| crystal | space group | method | bulk modulus [GPa] |
|---|---|---|---|
| YOF | Pnma, #62 | DFT (PBEsol) | 99 |
| Cd2HgSeTe2 | Cm, #8 | Stillinger-Weber (force field) | 46 |
| Be4ZnCdSe6 | P1 | HISS | 74 |
| BAl4As5 | I-4, #82 | MACE-MPA-0 (machine-learned potential) | 82 |
| TaNi6Cd | P4/mmm, #123 | MACE-MPA-0 (machine-learned potential) | 178 |
| Na4H2O2BrCl | Pm, #6 | DFT (PBEsol) | 27 |
| Ta2CoAl3 | R-3m | WC | 186 |
| AuPt2Sn | P4/mmm, #123 | PET-OMat-S (machine-learned potential) | 155 |